{"compound": "underdense amorphous InGaZnO₄ of density 5.53 g/cm³", "system": "In atom (bonded to 4 O and 1 H; to 4 O without the defect; 1.89 Å from the defect) at an O vacancy holding two H (charge 0; as two H on metals; the missing O was bonded to 1 In, 1 Ga and 1 Zn; nearest metals Zn at 2.6 Å, In at 2.6 Å, Ga at 2.7 Å, Zn at 2.9 Å and Zn at 3.2 Å)", "method": "r2SCAN", "remark": "such values missed their lab check, which had only other elements; a learned potential made the glass", "quadrupole coupling constant C_Q of ¹¹⁵In [MHz]": -229, "ηQ": 0.72}